First-principles data

Formula; Space group; System; Functional; Result
HgBe2S3; Fdd2; -; r²SCAN+rVV10; "electron density-of-states effective mass 0.37 m0; hole DOS mass 1.73 m0; minimum energy separation to the next conduction band for states near the CBM 0.32 eV; electron effective mass in the lightest direction 0.26 m0; m*e along the heaviest axis 0.50 m0; splitting between the spin-up and spin-down conduction band minima 0.00 eV"
Ca12(SO)(O2)5F12; P1; -; HSE06 hybrid DFT; computed Eg 4.8 eV
Rb2LiPO4; #36; gap: HSE06, wavelength: 589, thickness: 500; r²SCAN+rVV10 with independent particles and HSE06's gap, at 589 nm; "index of refraction at λ = 589 nm (if hν is below the direct bandgap) 1.59; birefringence Δn at 589 nm for a photon energy below the direct gap 0.008"
PdSc7B24O48; #1; -; r2SCAN meta-GGA; volume 11 Å3/atom
MgScAlO4; #11; -; HSE06 hybrid DFT; computed Eg 6.1 eV
YIr4B4; P42/n; -; r2SCAN meta-GGA; computed Eg 0.0 eV
Nb3AlC2; P63/mmc; interstitial F; r2SCAN meta-GGA; "binding energy of a single interstitial F atom 2.42 eV; relaxation volume Ω_rel of an interstitial fluorine atom 5.2 Å³; net spin moment change of the simulation cell after inserting one fluorine atom 0.00 Bohr magnetons"
Mn3Ga2O8; C2/m; -; r²SCAN+U; volume 11 Å3/atom
La2Rh7; R-3m; -; r2SCAN meta-GGA; "G-modulus 57 GPa; E-modulus 152 GPa"
Sc2MoO6; P42/mnm; ion: H, by: interstitial, directions: 1; a search for hops corrected in HSE06 (with a learned potential, which alone relaxed some or all structures); hydrogen interstitial migration energy along the most favorable pathway (HSE06) 1.162 eV
Mn2Fe5Al; #139; -; r2SCAN meta-GGA; "maximum atomic magnetic moment μ_max 3.53 Bohr magnetons; volume magnetization μ0M 1.45 T; spin polarization ratio at the Fermi energy (absolute value) 45 %; min(E_non-FM) − EFM -69 meV per magnetic atom"
Ba5P2O2; Ima2; -; r2SCAN meta-GGA; "crystallographic density Dx 4.62 g/cm3; energy above the convex hull of competing phases 10 meV atom⁻¹; cohesive energy per atom 4.43 eV/atom"
ScZrN2; P4/mmm; -; r2SCAN meta-GGA; total magnetic moment per atom 0.0 μB per atom
HgCd4S5; R3m; -; the study of doping limits (r²SCAN+rVV10, against HSE06's band edges); "n-type dopability limit below the conduction-band minimum (CBM) -0.40 eV; E_pin(p-type) − E_VBM 0.14 eV; higher of the two doping limits, each measured into the gap from its band edge 0.14 eV"
scheelite-type HfSiO4; -; -; r²SCAN+rVV10; bulk modulus B 263 GPa
Mg8B56C; #25; without spin polarization; r2SCAN meta-GGA; "crystallographic density Dx 2.62 g/cm3; cohesive energy per atom 5.77 eV/atom"